elemental silver [Fm-3m, #225], In_Ag–Pd_Ag defect pair, 108-site supercell, 5.04 Å apart, on lattice sites 5.03 Å apart, sharing 2 host neighbours
functional: PBEsol on rescaled r²SCAN geometries
remark: the same calculation in r2SCAN missed its lab check on indium's pairs in Cu and Ag; may not be converged with the k-mesh
Eb (positive if bound): -0.003 eV

single Al atom on freestanding pristine monolayer 1T-HfS₂
functional: r²SCAN+rVV10
remark: this method missed its lab check
binding energy at the global-minimum site with respect to the free atom, positive if bound: 2.35 eV
energy change on moving one Al atom from the bulk to its most stable site: 1.39 eV

copper [Fm-3m, #225], F_Cu–S_Cu defect pair, 108-site supercell, 3.02 Å apart, on lattice sites 3.57 Å apart, sharing 4 host neighbours
functional: RPBE on rescaled r²SCAN geometries
remark: the same calculation in r2SCAN missed its lab check on indium's pairs in Cu and Ag
Eb (positive if bound): 0.244 eV

Rh adatom on a free-standing 1T-HfS₂ monolayer containing a single top-layer S vacancy
functional: r²SCAN+rVV10
remark: this method missed its lab check; may not be converged
binding energy at the global-minimum site with respect to the free atom, positive if bound: 5.51 eV
energy at the top of the pass-through barrier, relative to the atom far from the sheet: -4.08 eV
energy change on moving one Rh atom from the bulk to its most stable site: 0.28 eV
energy at the through-sheet saddle point with respect to bulk rhodium: 1.70 eV
ΔE_min (ref. adatom on pristine sheet): -1.31 eV
energy at the top of the pass-through path measured from the adatom state on the pristine monolayer: 0.12 eV

aluminum [Fm-3m, #225], N_i-O_i defect pair, 108-site supercell, 2.44 Å apart, sharing 2 host neighbours, N beside 4 Al, O beside 4 Al
functional: PBEsol on rescaled r²SCAN geometries
remark: not checked against measurements; takes r2SCAN's k-mesh correction, which is too large for this functional; the interaction reaches far, so further shells and periodic images may matter
Eb (positive if bound): -0.102 eV

one Ti atom on free-standing monolayer h-BN with a four-atom hole (one N and its three neighbours)
functional: rev-vdW-DF2 on r²SCAN+rVV10 geometries
remark: the same calculation in r2SCAN+rVV10 missed its lab check
binding energy at the global-minimum site with respect to the free atom, positive if bound: 10.93 eV
ΔE_min (ref. adatom on pristine sheet): -10.02 eV

Mo [Im-3m], Al-O pair (Al on Mo's site and interstitial O), 108-site supercell, 1.77 Å apart, sharing no host neighbours, O beside 5 Mo
functional: RPBE on rescaled r²SCAN geometries
remark: not checked against measurements; the interaction reaches far, so further shells and periodic images may matter
Eb (positive if bound): 0.963 eV

Bi single atom on free-standing 1L 1H-MoS₂ with three S column vacancies about one ring
functional: HSE06+rVV10 on r²SCAN+rVV10 geometries
remark: the same calculation in r2SCAN+rVV10 missed its lab check
binding energy at the global-minimum site with respect to the free atom, positive if bound: 4.31 eV
energy at the top of the pass-through barrier, relative to the atom far from the sheet: -2.96 eV
ΔE_min (ref. adatom on pristine sheet): -3.94 eV
energy at the top of the pass-through path measured from the adatom state on the pristine monolayer: -2.59 eV

one Ga atom on free-standing graphene with a single C vacancy
functional: rev-vdW-DF2 on r²SCAN+rVV10 geometries
remark: the same calculation in r2SCAN+rVV10 missed its lab check
binding energy at the global-minimum site with respect to the free atom, positive if bound: 4.23 eV
energy at the top of the pass-through barrier, relative to the atom far from the sheet: -2.54 eV
ΔE_min (ref. adatom on pristine sheet): -3.21 eV
energy at the top of the pass-through path measured from the adatom state on the pristine monolayer: -1.52 eV

isolated Cu atom on a suspended pristine 1H-WSe₂ monolayer
functional: HSE06+rVV10 on r²SCAN+rVV10 geometries
remark: the same calculation in r2SCAN+rVV10 missed its lab check
binding energy at the global-minimum site with respect to the free atom, positive if bound: 0.92 eV
energy at the top of the pass-through barrier, relative to the atom far from the sheet: 1.45 eV

one Hf atom on free-standing monolayer h-BN with a four-atom hole (one B and its three neighbours)
functional: rev-vdW-DF2 on r²SCAN+rVV10 geometries
remark: the same calculation in r2SCAN+rVV10 missed its lab check
binding energy at the global-minimum site with respect to the free atom, positive if bound: 3.57 eV
ΔE_min (ref. adatom on pristine sheet): -2.80 eV

one Ni atom on suspended single-layer 1T-HfSe₂ with a closest-spaced pair of V_Se, one per face
functional: rev-vdW-DF2 on r²SCAN+rVV10 geometries
remark: the same calculation in r2SCAN+rVV10 missed its lab check; the empty opening is metastable
binding energy at the global-minimum site with respect to the free atom, positive if bound: 5.39 eV
energy at the top of the pass-through barrier, relative to the atom far from the sheet: -4.45 eV
ΔE_min (ref. adatom on pristine sheet): -1.13 eV
energy at the top of the pass-through path measured from the adatom state on the pristine monolayer: -0.19 eV

W adatom on a free-standing 1T-TiS₂ monolayer containing a single top-layer S vacancy
functional: rev-vdW-DF2 on r²SCAN+rVV10 geometries
remark: the same calculation in r2SCAN+rVV10 missed its lab check
binding energy at the global-minimum site with respect to the free atom, positive if bound: 7.11 eV
ΔE_min (ref. adatom on pristine sheet): -0.98 eV

copper dialuminide [I4/mcm, #140], C_i-O_i defect pair, θ phase structure, 96-site supercell, 4.61 Å apart, sharing no host neighbours, C beside 4 Al, O beside 4 Al
functional: PBEsol on rescaled r²SCAN geometries
remark: not checked against measurements
Eb (positive if bound): -0.027 eV

one Pt atom on free-standing monolayer h-BN with a single B vacancy, at 4% biaxial tension
functional: HSE06+rVV10 on r²SCAN+rVV10 geometries
remark: the same calculation in r2SCAN+rVV10 missed its lab check
binding energy at the global-minimum site with respect to the free atom, positive if bound: 7.30 eV
energy at the top of the pass-through barrier, relative to the atom far from the sheet: -6.56 eV
ΔE_min (ref. adatom on pristine sheet): -5.46 eV
energy at the top of the pass-through path measured from the adatom state on the pristine monolayer: -4.72 eV

one lead atom on an unsupported 1H-WSe₂ monolayer with a pair of selenium vacancies stacked directly above one another in the two faces
functional: rev-vdW-DF2 on r²SCAN+rVV10 geometries
remark: the same calculation in r2SCAN+rVV10 missed its lab check
binding energy at the global-minimum site with respect to the free atom, positive if bound: 2.70 eV
energy at the top of the pass-through barrier, relative to the atom far from the sheet: 0.92 eV
ΔE_min (ref. adatom on pristine sheet): -1.76 eV
energy at the top of the pass-through path measured from the adatom state on the pristine monolayer: 1.86 eV

single Mo atom on free-standing monolayer 1H-WSe₂ with a V_WSe3 vacancy complex (one W and three neighbouring Se, cut from the upper face)
functional: HSE06+rVV10 on r²SCAN+rVV10 geometries
remark: the same calculation in r2SCAN+rVV10 missed its lab check
binding energy at the global-minimum site with respect to the free atom, positive if bound: 6.76 eV
energy at the top of the pass-through barrier, relative to the atom far from the sheet: -5.43 eV
ΔE_min (ref. adatom on pristine sheet): -6.00 eV
energy at the top of the pass-through path measured from the adatom state on the pristine monolayer: -4.67 eV

single In atom on freestanding pristine monolayer 1T-HfS₂
functional: rev-vdW-DF2 on r²SCAN+rVV10 geometries
remark: the same calculation in r2SCAN+rVV10 missed its lab check
binding energy at the global-minimum site with respect to the free atom, positive if bound: 2.28 eV

isolated Nb atom on a suspended pristine 1H-TaS₂ monolayer
functional: rev-vdW-DF2
remark: the same calculation in r2SCAN+rVV10 missed its lab check
binding energy at the global-minimum site with respect to the free atom, positive if bound: 6.88 eV
energy at the top of the pass-through barrier, relative to the atom far from the sheet: -3.95 eV
energy change on moving one Nb atom from the bulk to its most stable site: 0.47 eV
energy at the through-sheet saddle point with respect to bulk niobium: 3.40 eV

Hf adatom on a free-standing 1T-SnS₂ monolayer containing a single top-layer S vacancy
functional: rev-vdW-DF2 on r²SCAN+rVV10 geometries
remark: the same calculation in r2SCAN+rVV10 missed its lab check; a lower state that displaces an atom of the sheet isn't counted
binding energy at the global-minimum site with respect to the free atom, positive if bound: 9.38 eV
ΔE_min (ref. adatom on pristine sheet): -2.51 eV

one Ni atom on free-standing monolayer 1H-WSe2 with one W vacancy
functional: HSE06+rVV10 on r²SCAN+rVV10 geometries
remark: the same calculation in r2SCAN+rVV10 missed its lab check
binding energy at the global-minimum site with respect to the free atom, positive if bound: 6.42 eV
ΔE_min (ref. adatom on pristine sheet): -4.64 eV

one Na atom on free-standing monolayer 1H-WSe2 with O in place of one Se of the upper face
functional: RPBE on r²SCAN+rVV10 geometries
remark: the same calculation in r2SCAN+rVV10 missed its lab check
binding energy at the global-minimum site with respect to the free atom, positive if bound: 0.56 eV
energy at the top of the pass-through barrier, relative to the atom far from the sheet: 5.10 eV
ΔE_min (ref. adatom on pristine sheet): -0.39 eV
energy at the top of the pass-through path measured from the adatom state on the pristine monolayer: 5.27 eV

lone platinum adatom on suspended monolayer 1H-TaS₂ with one oxygen dopant replacing an S atom of the upper face
functional: RPBE on rev-vdW-DF2 geometries
remark: the same calculation in r2SCAN+rVV10 missed its lab check
binding energy at the global-minimum site with respect to the free atom, positive if bound: 3.51 eV
energy at the top of the pass-through barrier, relative to the atom far from the sheet: -0.96 eV
ΔE_min (ref. adatom on pristine sheet): -0.43 eV
energy at the top of the pass-through path measured from the adatom state on the pristine monolayer: 2.12 eV

single Fe atom on freestanding pristine monolayer 1T-SnS₂
functional: RPBE on r²SCAN+rVV10 geometries
remark: the same calculation in r2SCAN+rVV10 missed its lab check
binding energy at the global-minimum site with respect to the free atom, positive if bound: 3.14 eV
energy at the top of the pass-through barrier, relative to the atom far from the sheet: -1.30 eV

one Re atom on free-standing graphene with a four-atom hole (one C and its three neighbours)
functional: HSE06+rVV10 on r²SCAN+rVV10 geometries
remark: the same calculation in r2SCAN+rVV10 missed its lab check; a second code binds it more weakly
binding energy at the global-minimum site with respect to the free atom, positive if bound: 6.37 eV

Rh adatom on a free-standing graphene sheet with a C monovacancy edged by 3 N dopants, one on each rim site
functional: r²SCAN+rVV10
remark: this method missed its lab check
binding energy at the global-minimum site with respect to the free atom, positive if bound: 4.19 eV
energy at the top of the pass-through barrier, relative to the atom far from the sheet: -1.66 eV
energy change on moving one Rh atom from the bulk to its most stable site: 1.60 eV
energy at the through-sheet saddle point with respect to bulk rhodium: 4.13 eV
ΔE_min (ref. adatom on pristine sheet): -2.79 eV
energy at the top of the pass-through path measured from the adatom state on the pristine monolayer: -0.27 eV

one ruthenium atom on an unsupported 1H-TaS₂ monolayer with a pair of sulfur vacancies stacked directly above one another in the two faces
functional: r²SCAN+rVV10 on rev-vdW-DF2 geometries
remark: this method missed its lab check; noisy, as this method makes the sheet falsely magnetic
binding energy at the global-minimum site with respect to the free atom, positive if bound: 6.96 eV
energy at the top of the pass-through barrier, relative to the atom far from the sheet: -4.78 eV
ΔE_min (ref. adatom on pristine sheet): -2.53 eV
energy at the top of the pass-through path measured from the adatom state on the pristine monolayer: -0.34 eV

one Li adatom on free-standing graphene with an alternating N,O rim-substituted divacancy (4 substituted sites)
functional: HSE06+rVV10 on r²SCAN+rVV10 geometries
remark: the same calculation in r2SCAN+rVV10 missed its lab check
binding energy at the global-minimum site with respect to the free atom, positive if bound: 4.09 eV
ΔE_min (ref. adatom on pristine sheet): -2.77 eV

one Hf atom on suspended single-layer 1T-PtS₂ with a closest-spaced pair of V_S, one per face
functional: HSE06+rVV10 on r²SCAN+rVV10 geometries
remark: the same calculation in r2SCAN+rVV10 missed its lab check; the empty opening is metastable; a lower state that displaces an atom of the sheet isn't counted; a site away from the opening is lower
binding energy at the global-minimum site with respect to the free atom, positive if bound: 8.64 eV
ΔE_min (ref. adatom on pristine sheet): -2.73 eV

one Ru adatom on free-standing monolayer 1H-MoS₂ with one Mo replaced by Nb
functional: RPBE on r²SCAN+rVV10 geometries
remark: the same calculation in r2SCAN+rVV10 missed its lab check
binding energy at the global-minimum site with respect to the free atom, positive if bound: 3.24 eV
energy at the top of the pass-through barrier, relative to the atom far from the sheet: 0.25 eV
ΔE_min (ref. adatom on pristine sheet): -0.98 eV
energy at the top of the pass-through path measured from the adatom state on the pristine monolayer: 2.51 eV

single Pt atom on free-standing graphene with a V4 pore formed by removing a C atom together with its three nearest neighbours, 6 rim atoms each capped by one H
functional: RPBE on r²SCAN+rVV10 geometries
remark: the same calculation in r2SCAN+rVV10 missed its lab check
binding energy at the global-minimum site with respect to the free atom, positive if bound: 2.50 eV
ΔE_min (ref. adatom on pristine sheet): -1.41 eV

one Na adatom on a free-standing one-layer h-BN sheet with a single B vacancy whose 3 rim atoms are O in place of the host atoms
functional: HSE06+rVV10 on r²SCAN+rVV10 geometries
remark: the same calculation in r2SCAN+rVV10 missed its lab check
binding energy at the global-minimum site with respect to the free atom, positive if bound: 0.41 eV
energy at the top of the pass-through barrier, relative to the atom far from the sheet: 3.03 eV
ΔE_min (ref. adatom on pristine sheet): -0.27 eV
energy at the top of the pass-through path measured from the adatom state on the pristine monolayer: 3.17 eV